Computed values

## zinc-blende ZnSe (space group F-43m), interstitial Na, in the lowest form on its migration path
r²SCAN results
remark: not checked against measurements
isotropic elastic dipole in charge state +1 with the Fermi level at the VBM (positive for lattice expansion): 7.1 eV